Computed values

crystal & space group & case & functional & result \\
\hline
Ga$_2$TeSe & No. 156 & two-dimensional structure, 1-layer & PBE+D3(BJ) & average nearest-neighbor distance 2.514 Å; out-of-plane distance between the outermost atoms 4.907 Å; lattice parameter a 3.931 Å \\
GaAl3O6 & R-3 & (11-20) surface, 4.9 Å film & r²SCAN & average nearest-neighbor distance 1.775 Å; vertical distance between the film's topmost and bottommost nuclei 4.185 Å; shortest interatomic contact 1.732 Å \\
AgCuBr2 & P3m1 & (11-20) surface, 4.2 Å film & GGA-PBE & average nearest-neighbor distance 2.433 Å; vertical distance between the film's topmost and bottommost nuclei 2.751 Å; shortest interatomic contact 2.366 Å \\
CoNiCu(11$\bar{2}$0) surface & No. 156 & film thickness 6.3 Å & GGA-PBE & average nearest-neighbor distance 2.402 Å; vertical distance between the film's topmost and bottommost nuclei 5.013 Å; shortest interatomic contact 2.323 Å \\
Sr$_2$TiSnO$_6$(100) surface & No. 87 & film thickness 8.5 Å & GGA-PBE & average nearest-neighbor distance 2.055 Å; vertical distance between the film's topmost and bottommost nuclei 7.899 Å; shortest interatomic contact 1.767 Å \\
wurtzite AlAs & P63mc & (10-10) surface, 3.5 Å film & r²SCAN & average nearest-neighbor distance 2.385 Å; vertical distance between the film's topmost and bottommost nuclei 1.657 Å; shortest interatomic contact 2.385 Å \\
ThAg$_2$(11$\bar{2}$0) surface & No. 191 & film thickness 4.8 Å & r²SCAN & average nearest-neighbor distance 3.078 Å; vertical distance between the film's topmost and bottommost nuclei 3.088 Å; shortest interatomic contact 3.051 Å \\
W$_3$Ge$_2$Si$_4$(010) surface & No. 12 & film thickness 4.6 Å & LDA & average nearest-neighbor distance 2.524 Å; vertical distance between the film's topmost and bottommost nuclei 3.057 Å; shortest interatomic contact 2.460 Å \\
Sr2FeO4 & I4/mmm & (001) surface, 18.7 Å film & GGA-PBE & average nearest-neighbor distance 2.104 Å; vertical distance between the film's topmost and bottommost nuclei 16.29 Å; shortest interatomic contact 1.905 Å \\
CaMnSi(100) surface & No. 129 & film thickness 5.9 Å & GGA-PBE & average nearest-neighbor distance 2.564 Å; vertical distance between the film's topmost and bottommost nuclei 4.518 Å; shortest interatomic contact 2.323 Å \\
YInCl2 & R3m & sheet, 2 layers & PBE+D3(BJ) & average nearest-neighbor distance 2.748 Å; out-of-plane distance between the outermost atoms 15.09 Å; average interlayer spacing 9.045 Å \\
CoNiSi(100) surface & No. 31 & film thickness 7.4 Å & GGA-PBE & average nearest-neighbor distance 2.300 Å; vertical distance between the film's topmost and bottommost nuclei 5.688 Å; shortest interatomic contact 2.247 Å \\
Hf$_3$CN$_2$(10$\bar{1}$0) surface & No. 182 & film thickness 9.4 Å & GGA-PBEsol & average nearest-neighbor distance 2.175 Å; vertical distance between the film's topmost and bottommost nuclei 7.749 Å; shortest interatomic contact 2.061 Å \\
β-GaSe & P63/mmc & sheet, 4 layers & PBE+D3(BJ) & average nearest-neighbor distance 2.467 Å; out-of-plane distance between the outermost atoms 28.78 Å; average interlayer spacing 7.982 Å \\
TiTaSi2 & Immm & (100) surface, 7.1 Å film & GGA-PBEsol & average nearest-neighbor distance 2.552 Å; vertical distance between the film's topmost and bottommost nuclei 5.370 Å; shortest interatomic contact 2.518 Å \\
InGaSe$_2$ & No. 160 & two-dimensional structure, 4 ML & PBE+D3(BJ) & average nearest-neighbor distance 2.571 Å; out-of-plane distance between the outermost atoms 29.57 Å; average interlayer spacing 8.149 Å \\